First-principles data

hybrid DFT (HSE06) predicts that PtGe3O8 (space group Cmmm) has a formation energy of -1.39 eV/atom.